DFT results

compound; symmetry; theory; result
TiHf2GeO8; I-4; r²SCAN; "high-frequency relative permittivity 4.86; min. optical phonon freq. (Γ point) 132 cm-1; ω_max(Γ) with LO–TO splitting 832 cm-1; average polar-mode frequency ⟨ω⟩ 207 cm-1"
Zn3MgSi3As6S; R3; r²SCANh; "high-frequency relative permittivity 8.68; min. optical phonon freq. (Γ point) 87 cm-1; ω_max(Γ) with LO–TO splitting 421 cm-1"